DFT results

We ran r²SCAN on Ni in solid solution in molybdenum mononitride (space group Pnma) (chemical-potential range limited by precipitation of the pure elements or by vacancies forming spontaneously, without other compounds as competing phases) (remark: this method missed its lab check; the perfect host can distort, which makes this less sure; this route is in doubt) and found that its equilibrium E_a for Mo-vacancy-assisted diffusion from the ground-state site, Mo-rich is 3.16 eV and its equilibrium activation energy Q for diffusion via Mo vacancies in the N-rich limit, measured from its lowest-energy site is 2.13 eV.